Relaxed structures from a DFT study of Y on Hf's site next to interstitial H in HfO2 (P21/c)

They can include metastable forms and reference structures, such as a clean host or a free molecule. Learned potentials proposed many of the starting structures, and made any amorphous part.

A periodic cell (HHf47O96Y, charge -2), relaxed in r2SCAN:
145
Lattice="-4.2421 10.3633 -5.2226 4.2421 10.3633 5.2226 11.0983 -5.1817 -5.2226" pbc="T T T"
Hf 7.741 7.549 -8.914
O 6.173 6.435 -7.908
O 6.672 3.927 -7.7
O 6.66 9.11 -7.698
O 8.459 1.775 -6.993
O 3.359 6.945 -7.015
O 8.492 6.907 -7.014
Hf 0.007 7.979 -6.764
Hf 5.088 2.796 -6.732
Hf 5.085 7.98 -6.748
Hf 7.302 0.222 -6.286
Hf 2.206 5.416 -6.338
Hf 7.313 5.404 -6.29
Hf 2.202 10.581 -6.328
Hf 7.304 10.576 -6.307
O 3.937 4.337 -6.056
O 3.939 9.524 -6.064
O 9.031 -0.727 -6.015
O 9.042 4.336 -6.017
O -1.174 9.498 -6.04
O 9.022 9.486 -6.027
O 5.72 1.365 -5.31
O 10.854 1.363 -5.324
O 0.63 6.517 -5.337
O 5.738 6.524 -5.319
O 10.853 6.509 -5.337
O 0.634 11.698 -5.34
O 5.738 11.688 -5.34
O 10.838 11.684 -5.325
O 10.894 -3.943 -5.24
O 6.238 3.865 -5.096
O 1.132 9.021 -5.122
O 6.226 9.024 -5.096
O 8.02 0.872 -4.355
O 2.933 6.035 -4.419
O 8.05 6.055 -4.391
O -2.128 11.249 -4.408
O 2.927 11.205 -4.416
O 8.039 11.198 -4.399
O 7.972 16.19 -4.218
Hf 9.771 -0.2 -4.138
Hf 4.66 4.971 -4.134
Hf 9.783 4.979 -4.104
Hf -0.445 10.139 -4.144
Hf 4.656 10.144 -4.141
Hf 9.78 10.132 -4.124
Hf 9.788 15.288 -4.09
Hf 6.869 2.391 -3.679
Hf 11.984 2.396 -3.685
Hf 1.752 7.541 -3.705
Hf 12.012 7.509 -3.731
Hf 6.877 7.564 -3.679
Hf 1.763 12.735 -3.716
Hf 6.881 12.733 -3.706
Hf 11.992 12.723 -3.688
O 8.639 -1.767 -3.469
O 3.51 3.443 -3.435
O 8.599 3.469 -3.417
O -1.633 8.647 -3.417
O 3.484 8.619 -3.446
O 8.597 8.642 -3.402
O 8.648 13.711 -3.421
O -1.627 13.827 -3.413
O 3.485 13.79 -3.443
O 5.298 1.267 -2.711
O 10.416 1.276 -2.719
O 0.161 6.449 -2.72
O 5.296 6.437 -2.722
O 10.385 6.486 -2.706
O 0.189 11.616 -2.73
O 5.304 11.612 -2.739
O 10.417 11.603 -2.711
O 5.298 16.8 -2.717
O 0.745 3.969 -2.556
O 5.796 -1.249 -2.514
O 5.795 3.941 -2.488
O 10.901 3.971 -2.48
O 0.684 9.094 -2.515
O 5.778 9.105 -2.492
O 10.935 9.098 -2.49
O 0.69 14.284 -2.504
O 5.801 14.284 -2.505
O 12.887 6.52 -2.139
O 2.512 12.078 -1.851
O 2.51 1.743 -1.779
O 12.725 1.719 -1.794
O 7.606 1.753 -1.777
O 2.493 6.892 -1.816
O 7.595 6.928 -1.777
O 7.593 12.1 -1.776
O 2.499 17.28 -1.791
Y -0.925 2.755 -1.514
Hf 4.22 2.815 -1.517
Hf 9.352 2.835 -1.51
Hf -0.897 7.999 -1.515
Hf 4.211 7.979 -1.527
Hf 9.362 7.987 -1.497
Hf -0.886 13.179 -1.524
Hf 4.225 13.171 -1.538
Hf 1.341 0.206 -1.08
Hf 1.301 5.387 -1.088
Hf 6.44 5.407 -1.073
Hf 1.332 10.583 -1.125
Hf 6.431 10.579 -1.085
Hf 1.325 15.764 -1.089
Hf 11.593 5.515 -1.01
O 3.045 4.332 -0.813
O 8.138 4.315 -0.809
O 3.038 9.469 -0.833
O 8.136 9.502 -0.813
O 3.058 14.695 -0.848
O 13.268 4.278 -0.735
H 11.793 7.462 -0.451
O 4.852 6.527 -0.109
O 9.812 6.468 -0.074
O 4.862 11.705 -0.136
O 10.447 3.821 0.122
O 5.343 3.85 0.112
O 0.253 9.048 0.119
O 5.34 9.036 0.129
O 10.393 9.104 0.126
O 0.233 14.211 0.09
O 5.363 14.207 0.083
O 0.276 19.355 0.128
O 0.296 3.888 0.18
O 2.132 11.285 0.643
O 7.129 6.012 0.849
O 2.076 6.084 0.811
O 7.165 11.234 0.811
O 2.07 16.425 0.803
Hf 3.776 4.973 1.089
Hf 8.898 4.966 1.1
Hf 3.778 10.156 1.086
Hf 8.877 10.158 1.104
Hf 3.792 15.312 1.085
Hf 11.155 7.547 1.411
Hf 5.988 7.556 1.54
Hf 6.002 12.752 1.518
O 2.56 13.862 1.715
O 7.712 8.633 1.799
O 2.595 8.674 1.828
O 4.422 6.427 2.51
O 4.544 11.55 2.458
O 4.918 9.073 2.754
Hf 3.34 8 3.73

A periodic cell (HHf47O96Y, charge +1, net moment 1 μB), relaxed in HSEsol:
145
Lattice="-4.2175 10.3054 -5.1754 4.2175 10.3054 5.1754 11.0328 -5.1527 -5.1754" pbc="T T T"
Hf 7.682 7.517 -8.84
O 6.125 6.391 -7.866
O 6.629 3.907 -7.66
O 6.621 9.056 -7.674
O 8.42 1.734 -6.937
O 3.331 6.893 -6.931
O 8.396 6.91 -6.943
Hf 5.071 2.796 -6.692
Hf -0.017 7.941 -6.686
Hf 5.065 7.937 -6.688
Hf 7.261 5.364 -6.26
Hf 2.189 10.517 -6.256
Hf 7.261 10.517 -6.251
Hf 7.252 0.212 -6.246
Hf 2.181 5.37 -6.234
O 8.982 -0.837 -5.995
O 3.911 4.322 -5.991
O 8.997 4.325 -6.006
O -1.171 9.461 -5.989
O 3.927 9.484 -6.022
O 8.994 9.493 -5.999
O 10.781 -3.817 -5.26
O 5.701 1.336 -5.276
O 10.762 1.318 -5.264
O 0.624 6.496 -5.265
O 5.705 6.484 -5.278
O 10.69 6.507 -5.294
O 0.633 11.633 -5.268
O 5.71 11.641 -5.281
O 10.795 11.628 -5.27
O 6.199 3.824 -5.078
O 1.121 8.982 -5.074
O 6.207 8.974 -5.094
O 2.915 11.138 -4.361
O 7.987 11.14 -4.354
O 7.973 0.827 -4.343
O 2.899 5.989 -4.309
O 7.973 5.971 -4.349
O -2.185 11.144 -4.348
Hf 9.681 -0.246 -4.105
Hf 4.644 4.94 -4.108
Hf 9.7 4.948 -4.097
Hf -0.458 10.096 -4.111
Hf 4.65 10.1 -4.12
Hf 9.714 10.093 -4.089
Hf 9.719 15.252 -4.107
Hf 11.759 2.317 -3.66
Hf 6.833 2.367 -3.665
Hf 6.856 7.523 -3.687
Hf 11.904 7.53 -3.658
Hf 1.761 7.553 -3.665
Hf 1.761 12.653 -3.664
Hf 6.84 12.673 -3.668
Hf 11.919 12.665 -3.654
O 8.558 -1.77 -3.417
O 3.509 3.415 -3.406
O 8.577 3.402 -3.411
O 3.529 8.54 -3.449
O -1.611 8.564 -3.41
O 8.579 8.55 -3.423
O -1.619 13.727 -3.422
O 3.473 13.72 -3.402
O 8.571 13.72 -3.428
O 10.304 1.221 -2.681
O 5.282 1.251 -2.687
O 0.224 6.419 -2.671
O 5.284 6.401 -2.693
O 10.351 6.392 -2.68
O 0.166 11.58 -2.692
O 5.28 11.555 -2.702
O 10.354 11.554 -2.688
O 5.267 16.702 -2.681
O 5.759 -1.25 -2.485
O 0.691 3.942 -2.482
O 5.781 3.919 -2.488
O 10.856 3.889 -2.495
O 0.65 9.084 -2.502
O 5.8 9.077 -2.528
O 10.834 9.063 -2.476
O 0.684 14.202 -2.486
O 5.766 14.216 -2.481
O 2.528 1.732 -1.754
O 7.545 1.758 -1.755
O 12.609 1.754 -1.777
O 7.543 6.904 -1.766
O 12.649 6.89 -1.777
O 2.508 11.958 -1.766
O 7.567 12.056 -1.776
O 2.479 17.181 -1.777
O 2.469 7.021 -1.684
Hf 4.321 7.896 -1.571
Hf -0.872 2.798 -1.512
Hf 4.224 2.79 -1.509
Hf 9.268 2.793 -1.495
Hf -0.898 7.942 -1.525
Hf 9.282 7.94 -1.503
Hf -0.916 13.124 -1.517
Hf 4.222 13.103 -1.516
Hf 1.324 0.223 -1.067
Hf 1.32 5.375 -1.063
Hf 6.417 5.361 -1.067
Hf 11.488 5.369 -1.083
Hf 6.425 10.529 -1.085
Hf 1.183 10.572 -1.092
Hf 1.335 15.658 -1.074
O 2.933 9.375 -0.964
O 13.238 4.323 -0.901
O 8.133 4.323 -0.815
O 3.061 4.351 -0.842
O 8.15 9.481 -0.828
O 3.044 14.598 -0.811
O 4.829 6.471 -0.096
O 9.917 6.48 -0.097
O 4.905 11.693 -0.135
O 5.346 8.942 0.015
O 0.254 3.839 0.091
O 5.336 3.815 0.106
O 10.411 3.829 0.1
O 0.229 8.963 0.094
O 10.414 8.97 0.109
O 0.241 14.136 0.102
O 5.337 14.156 0.112
O 0.234 19.275 0.122
O 2.043 6.015 0.829
O 7.122 5.993 0.824
O 12.202 5.978 0.805
O 1.894 11.128 0.78
O 7.123 11.135 0.829
O 2.047 16.296 0.82
Hf 3.777 4.913 1.075
Hf 8.854 4.944 1.086
Hf 8.857 10.097 1.08
Y 3.796 10.206 1.105
Hf 3.78 15.252 1.086
H 3.024 7.563 1.159
Hf 5.975 7.531 1.512
Hf 11.041 7.504 1.514
Hf 6.005 12.695 1.524
O 2.663 8.343 1.623
O 7.692 8.573 1.768
O 2.624 13.711 1.763
O 4.388 6.395 2.48
O 4.486 11.644 2.568
O 4.893 9.015 2.748
Hf 3.355 7.901 3.721

A periodic cell (HHf47O96Y), relaxed in HSEsol:
145
Lattice="-4.2175 10.3054 -5.1754 4.2175 10.3054 5.1754 11.0328 -5.1527 -5.1754" pbc="T T T"
Hf 7.689 7.511 -8.838
O 6.127 6.391 -7.865
O 6.623 3.906 -7.656
O 6.621 9.052 -7.668
O 8.416 1.737 -6.935
O 3.336 6.891 -6.945
O 8.406 6.894 -6.944
Hf 5.066 2.792 -6.691
Hf -0.017 7.944 -6.683
Hf 5.063 7.939 -6.687
Hf 7.261 5.364 -6.252
Hf 2.185 10.516 -6.25
Hf 7.255 0.212 -6.248
Hf 2.183 5.368 -6.245
Hf 7.264 10.509 -6.245
O 8.984 -0.836 -6.001
O 3.913 4.315 -5.999
O 8.984 4.315 -5.999
O -1.172 9.457 -5.983
O 3.923 9.483 -6.018
O 8.993 9.468 -5.992
O 10.781 -3.83 -5.263
O 5.706 1.338 -5.276
O 10.764 1.306 -5.267
O 0.622 6.493 -5.269
O 5.703 6.486 -5.279
O 10.719 6.488 -5.292
O 0.633 11.636 -5.27
O 5.708 11.641 -5.281
O 10.79 11.625 -5.267
O 6.195 3.826 -5.071
O 1.118 8.982 -5.074
O 6.198 8.973 -5.085
O 2.912 5.993 -4.361
O -2.176 11.147 -4.354
O 2.909 11.139 -4.35
O 7.987 11.136 -4.354
O 7.975 0.827 -4.344
O 7.974 5.979 -4.348
Hf 9.687 -0.25 -4.109
Hf 4.643 4.949 -4.101
Hf 9.712 4.955 -4.112
Hf -0.446 10.092 -4.099
Hf 4.64 10.096 -4.108
Hf 9.712 10.083 -4.091
Hf 9.719 15.25 -4.104
Hf 11.759 2.313 -3.659
Hf 6.836 2.37 -3.663
Hf 1.757 7.518 -3.664
Hf 6.833 7.519 -3.668
Hf 11.902 7.518 -3.665
Hf 1.759 12.662 -3.656
Hf 6.834 12.67 -3.671
Hf 11.918 12.665 -3.649
O 3.5 8.548 -3.451
O 8.558 -1.768 -3.418
O 3.5 3.432 -3.395
O 8.578 3.403 -3.411
O -1.618 8.575 -3.401
O 8.565 8.555 -3.413
O -1.621 13.723 -3.405
O 3.481 13.725 -3.417
O 8.569 13.715 -3.433
O 5.286 1.249 -2.689
O 10.304 1.218 -2.681
O 0.183 6.411 -2.681
O 5.279 6.403 -2.69
O 10.349 6.393 -2.68
O 0.191 11.556 -2.691
O 5.276 11.558 -2.703
O 10.353 11.55 -2.689
O 5.266 16.704 -2.687
O 5.765 -1.25 -2.484
O 0.69 3.938 -2.486
O 5.778 3.916 -2.482
O 10.857 3.891 -2.495
O 0.664 9.055 -2.495
O 5.775 9.074 -2.519
O 10.834 9.061 -2.479
O 0.678 14.208 -2.486
O 5.77 14.217 -2.492
O 2.537 1.714 -1.768
O 12.608 1.742 -1.769
O 7.545 1.757 -1.752
O 2.487 6.877 -1.782
O 7.549 6.903 -1.763
O 12.641 6.898 -1.766
O 7.568 12.049 -1.784
O 2.479 12.053 -1.755
O 2.479 17.184 -1.77
Hf -0.87 2.79 -1.514
Hf 4.222 2.79 -1.505
Hf 9.262 2.801 -1.496
Hf -0.891 7.944 -1.52
Hf 9.281 7.943 -1.506
Hf 4.217 7.966 -1.537
Hf -0.892 13.092 -1.511
Hf 4.217 13.11 -1.518
Hf 1.326 0.221 -1.072
Hf 1.327 5.375 -1.079
Hf 6.389 5.384 -1.071
Hf 11.487 5.37 -1.086
Hf 1.316 10.516 -1.081
Hf 6.416 10.521 -1.085
Hf 1.331 15.662 -1.076
O 13.232 4.319 -0.893
O 3.018 9.448 -0.915
O 3.039 4.3 -0.806
O 8.122 4.332 -0.824
O 8.156 9.487 -0.83
O 3.053 14.624 -0.819
O 4.801 6.486 -0.088
O 9.92 6.483 -0.1
O 4.926 11.713 -0.136
O 5.408 8.937 0.04
O 0.242 3.818 0.098
O 5.334 3.826 0.11
O 10.407 3.83 0.094
O 0.222 8.945 0.098
O 10.417 8.972 0.108
O 0.244 14.131 0.101
O 5.337 14.166 0.11
O 0.232 19.272 0.127
O 2.044 6.024 0.82
O 7.116 6 0.819
O 12.201 5.976 0.806
O 1.894 11.107 0.823
O 7.137 11.146 0.823
O 2.037 16.295 0.823
Hf 3.771 4.912 1.079
Hf 8.848 4.948 1.074
Hf 8.857 10.098 1.079
Y 3.809 10.188 1.067
Hf 3.773 15.249 1.083
H 3.024 7.577 1.173
Hf 5.972 7.534 1.512
Hf 11.041 7.505 1.511
Hf 6.002 12.694 1.52
O 2.658 8.343 1.656
O 7.699 8.573 1.772
O 2.624 13.703 1.756
O 4.388 6.395 2.489
O 4.486 11.645 2.563
O 4.894 9.012 2.754
Hf 3.354 7.901 3.725

A periodic cell (HHf47O96Y, charge -2), relaxed in HSEsol:
145
Lattice="-4.2175 10.3054 -5.1754 4.2175 10.3054 5.1754 11.0328 -5.1527 -5.1754" pbc="T T T"
Hf 7.694 7.509 -8.832
O 6.139 6.398 -7.83
O 6.631 3.905 -7.638
O 6.618 9.058 -7.636
O 8.403 1.772 -6.923
O 3.331 6.914 -6.949
O 8.435 6.879 -6.944
Hf 5.061 2.779 -6.672
Hf 0.006 7.932 -6.704
Hf 5.055 7.933 -6.69
Hf 2.191 5.382 -6.278
Hf 2.187 10.518 -6.268
Hf 7.259 0.218 -6.226
Hf 7.268 5.372 -6.232
Hf 7.26 10.514 -6.247
O 8.984 -0.722 -5.967
O 3.921 4.324 -6.007
O 8.995 4.321 -5.97
O 8.976 9.444 -5.978
O -1.162 9.455 -5.993
O 3.922 9.481 -6.015
O 5.69 1.358 -5.254
O 10.791 1.355 -5.267
O 0.629 6.482 -5.28
O 5.707 6.488 -5.263
O 10.791 6.473 -5.282
O 0.631 11.633 -5.285
O 5.706 11.625 -5.282
O 10.777 11.621 -5.268
O 10.832 -3.916 -5.189
O 6.199 3.841 -5.058
O 1.123 8.97 -5.083
O 6.188 8.972 -5.057
O 2.91 5.992 -4.373
O 2.902 11.13 -4.367
O 7.986 11.127 -4.351
O -2.122 11.177 -4.363
O 7.968 0.855 -4.31
O 7.996 6.009 -4.344
Hf 9.714 -0.201 -4.101
Hf 4.634 4.945 -4.098
Hf 9.727 4.952 -4.071
Hf -0.442 10.084 -4.109
Hf 4.63 10.089 -4.104
Hf 9.724 10.077 -4.088
Hf 9.728 15.208 -4.059
Hf 1.742 7.501 -3.669
Hf 11.942 7.47 -3.694
Hf 1.75 12.665 -3.681
Hf 6.839 12.665 -3.67
Hf 11.919 12.655 -3.653
Hf 6.828 2.379 -3.644
Hf 11.912 2.384 -3.649
Hf 6.838 7.523 -3.643
O 8.592 -1.768 -3.443
O 3.496 3.414 -3.411
O 8.555 3.437 -3.393
O -1.619 8.588 -3.393
O 3.471 8.561 -3.421
O 8.555 8.581 -3.377
O 8.6 13.632 -3.395
O -1.612 13.739 -3.389
O 3.472 13.698 -3.419
O 5.27 1.259 -2.679
O 10.357 1.266 -2.685
O 0.164 6.412 -2.687
O 5.269 6.401 -2.689
O 10.329 6.446 -2.674
O 5.275 11.547 -2.705
O 10.357 11.539 -2.677
O 0.188 11.55 -2.699
O 5.268 16.704 -2.684
O 5.76 -1.243 -2.497
O 0.737 3.946 -2.538
O 5.76 3.92 -2.474
O 10.836 3.947 -2.466
O 0.677 9.043 -2.5
O 10.87 9.049 -2.475
O 5.744 9.055 -2.477
O 0.683 14.205 -2.489
O 5.764 14.204 -2.488
O 12.816 6.492 -2.114
O 2.49 1.743 -1.758
O 12.644 1.718 -1.772
O 7.555 1.752 -1.753
O 2.474 6.864 -1.792
O 7.547 6.9 -1.753
O 2.489 12.022 -1.826
O 7.542 12.045 -1.753
O 2.477 17.194 -1.767
Y -0.916 2.739 -1.503
Hf 4.197 2.798 -1.506
Hf 9.297 2.816 -1.498
Hf 4.189 7.934 -1.515
Hf 9.314 7.94 -1.481
Hf -0.891 7.951 -1.504
Hf -0.88 13.102 -1.512
Hf 4.2 13.094 -1.524
Hf 1.33 0.205 -1.069
Hf 1.293 5.356 -1.075
Hf 6.402 5.376 -1.062
Hf 1.323 10.521 -1.114
Hf 6.393 10.519 -1.073
Hf 1.316 15.674 -1.076
Hf 11.518 5.482 -1.003
O 3.035 4.319 -0.812
O 8.096 4.299 -0.807
O 3.028 9.428 -0.832
O 8.097 9.46 -0.813
O 3.048 14.625 -0.848
O 13.191 4.262 -0.734
H 11.693 7.43 -0.476
O 9.749 6.432 -0.063
O 4.826 6.492 -0.1
O 4.836 11.64 -0.126
O 5.311 3.828 0.103
O 10.385 3.802 0.114
O 0.25 8.995 0.109
O 5.308 8.984 0.119
O 10.332 9.055 0.122
O 0.231 14.131 0.082
O 5.33 14.128 0.077
O 0.27 19.25 0.119
O 0.294 3.866 0.172
O 2.114 11.214 0.642
O 2.058 6.04 0.81
O 7.116 11.161 0.81
O 2.052 16.325 0.802
O 7.079 5.965 0.851
O 12.139 5.801 0.99
Hf 3.756 4.947 1.078
Hf 8.844 4.937 1.091
Hf 3.757 10.102 1.076
Hf 8.825 10.105 1.093
Hf 3.771 15.229 1.074
Hf 11.081 7.507 1.403
Hf 5.952 7.516 1.528
Hf 5.965 12.682 1.507
O 2.552 13.776 1.694
O 2.585 8.615 1.805
O 7.674 8.574 1.776
O 4.519 11.486 2.445
O 4.398 6.391 2.495
O 4.886 9.024 2.719
Hf 3.321 7.955 3.694
